Simulation summary

Formula, Space group, Theory, Result
Fe3IrAl4, No. 47, DFT-r2SCAN, atomic volume 12.8 Å3/atom
Hf2TaIr, P4/mmm, DFT-r2SCAN, CIE L* 78; a* value 2; CIE b* 9; chroma C* 10
MgHf2O5, Cmcm, GW (G0W0@r²SCAN), calculated electronic band gap 7.16 eV
Ba4Au3Br, Cmmm, DFT-r2SCAN, unscreened free-electron (Drude) plasma energy 1.62 eV; lowest bare plasma energy over all polarisations 1.53 eV; energy of the lowest-lying plasmon 2.36 eV; photon-energy span of the clear window above the plasmon 0.00 eV; plasmonic FOM (−Re ε/Im ε) at 633 nm 2.2; solar absorptivity of the opaque material 46 %